Computed values

NbO₅W (space group #107), with the lattice vectors of ZrWO₅ by PBEsol => density of states within about 0.2 eV of the Fermi level 0.298 states/eV per atom
BaO₃Ta (space group #221) by LDA+SOC => density of states within about 0.2 eV of the Fermi level 0.233 states/eV per atom